According to HSE, CuSn<sub>12</sub>Si<sub>16</sub>As<sub>3</sub> (P1, No. 1) has a computed band gap of 0.21 eV.